First-principles data

compound & space group & system & theory & remark & result \\
\hline
BiSbTe$_3$ & P2/m & substitutional Sc on the Sb site ($\mathrm{Sc_{Sb}}$), atomically ordered alloy & DD-RSH-CAM & - & distance between Sc and its nearest neighbor Te in the 0 charge state 2.95 Å; Sc displacement from the ideal lattice site, charge state 0 0.17 Å \\
ordered Hf$_{0.5}$Zr$_{0.5}$O$_2$ & Pc & pair made of an O monovacancy and substitutional Y on the Hf site ($\mathrm{V_{O}}$–$\mathrm{Y_{Hf}}$), polar orthorhombic phase, Hf and Zr in alternate (001) planes, charge 0, spin 1/2, on the O site with 2 Hf and 1 Zr at a mean 2.11 Å, about C1 symmetry, nucleus: Y with 7 O at 2.21 to 3.02 Å, part of the defect, 3.8 Å from the atom with the most spin & HSE06 & the isotropic part lacks core polarization & isotropic hyperfine constant a of yttrium-89 -67.4 MHz; Y-89 axial HFCC b (A∥ = a$_{iso}$ + 2b) -5.89 MHz \\